Computed values

tetragonal TiWCu [P4/nmm], under biaxial strain of +3.6% in the (110) plane, other dimensions fixed | BEEF-vdW | calculated E_g: 0.00 eV
rock-salt GaN, (111) biaxial strain, ε = -2% | GGA-PBEsol | calculated E_g: 0.66 eV [expt.: unstrained GaN (P63mc): band gap 3.36 eV (300 K, direct)]
orthorhombic ordered MgSe0.25Te0.75 [Cmmm] | GGA-PBEsol | calculated E_g: 0.26 eV
monoclinic Lu2BiAsO8 [C2] | r²SCAN | calculated E_g: 1.92 eV
rhombohedral Pb3Ge2SeTe4 [R3m] | TASK | calculated E_g: 1.00 eV
rhombohedral Ag2TlBiCl6 [R3] | WC | calculated E_g: 2.40 eV
Sc2S3 [P-3m1] | DD-r2SCANH | calculated E_g: 2.79 eV [expt.: Sc2S3 (Fddd): band gap 2.78 eV]
Ba3Sr4O7 [Immm], -1.2% uniaxial strain along [001] | optB88-vdW | calculated E_g: 2.52 eV
rhombohedral NbWTi2C4 [R3m] | HSE | calculated E_g: 0.00 eV
tetragonal K5AuI4 [I4/mmm] | TASK | calculated E_g: 5.21 eV
Fr3ScF6 [I4/m], on the lattice of Fr3LuF6 | HSE | calculated E_g: 7.46 eV
rhombohedral FrKI2 [R-3m], under biaxial strain of +3% in the (0001) plane, other dimensions fixed | DD-r2SCANH | calculated E_g: 6.10 eV
hexagonal MgCN2 [P63/mmc] | GGA-PBEsol | calculated E_g: 3.53 eV
Sr2MnHgO2Se2 [Cm] | N12 | calculated E_g: 0.41 eV
monoclinic LiSbS [C2/m], pressurized to 3 GPa | HSE (remark: doubtful) | calculated E_g: 0.28 eV
La2PdSn [P4/mmm] | HSE | calculated E_g: 0.00 eV